ωB97X-D3(BJ) predicts that gaseous AlMe(NMe3) (name: methyl(trimethylamine)aluminium) has a zero-point vibrational energy of 4.309 eV.
ωB97X-D3(BJ) gives gaseous GaMe2(CF3) (name: dimethyl(trifluoromethyl)gallium) a zero-point vibrational energy of 2.320 eV.
ωB97X-D3(BJ) gives gaseous AlF3(thf) (name: trifluoro(tetrahydrofuran)aluminium) a zero-point vibrational energy of 3.496 eV.
ωB97X-D3(BJ) predicts that gaseous HfHCl3⁻ (doublet, anion of: trichlorohydridohafnium) has a zero-point vibrational energy of 0.229 eV, a harmonic wavenumber of the lowest-frequency vibration of 61 cm⁻¹ and a highest harmonic frequency ω$_{max}$ of 1595 cm⁻¹.
ωB97X-D3(BJ) predicts that gaseous TaCl2(NH2) (name: amidodichlorotantalum) (remark: a ground state's spin is unsure) has a zero-point vibrational energy of 0.726 eV, a harmonic wavenumber of the lowest-frequency vibration of 83 cm⁻¹ and a highest harmonic frequency ω$_{max}$ of 3646 cm⁻¹.
ωB97X-D3(BJ) predicts that gaseous GeF4(OMe2)⁺ (doublet, in loosely held pieces, cation of: (dimethyl ether)tetrafluorogermanium) has a zero-point vibrational energy of 2.383 eV.
ωB97X-D3(BJ) gives gaseous SbEt2⁺ (singlet, cation of: diethylantimony) a zero-point vibrational energy of 3.548 eV.
ωB97X-D3(BJ) predicts that gaseous TaF5(PMe3)⁺ (doublet, in loosely held pieces, cation of: pentafluoro(trimethylphosphine)tantalum) has a zero-point vibrational energy of 3.410 eV.
ωB97X-D3(BJ) predicts that gaseous SnCl2I (name: dichloroiodotin) has a zero-point vibrational energy of 0.077 eV.
ωB97X-D3(BJ) gives gaseous Ta(OEt)4⁺ (singlet, cation of: tetraethoxotantalum) a zero-point vibrational energy of 7.721 eV.
ωB97X-D3(BJ) gives gaseous ZnCl(StBu)⁺ (doublet, cation of: (tert-butanethiolato)chlorozinc) a zero-point vibrational energy of 3.391 eV.
ωB97X-D3(BJ) predicts that gaseous TaCl4(NHMe)⁺ (doublet, cation of: tetrachloro(methylamido)tantalum) has a zero-point vibrational energy of 1.591 eV.
ωB97X-D3(BJ) predicts that gaseous TaH2⁺ (triplet, cation of: tantalum dihydride) has a zero-point vibrational energy of 0.291 eV.
ωB97X-D3(BJ) predicts that gaseous ReOCl⁺ (quartet, cation of: chlorooxorhenium) has a zero-point vibrational energy of 0.110 eV.
ωB97X-D3(BJ) predicts that gaseous SiH2(OH) (name: dihydrido(hydroxo)silicon) has a zero-point vibrational energy of 0.790 eV, a harmonic wavenumber of the lowest-frequency vibration of 266 cm⁻¹ and a highest harmonic frequency ω$_{max}$ of 3924 cm⁻¹.
ωB97X-D3(BJ) predicts that gaseous Bi(OH)3⁻ (doublet, anion of: trihydroxobismuth) has a zero-point vibrational energy of 1.026 eV, a harmonic wavenumber of the lowest-frequency vibration of 59 cm⁻¹ and a highest harmonic frequency ω$_{max}$ of 3877 cm⁻¹.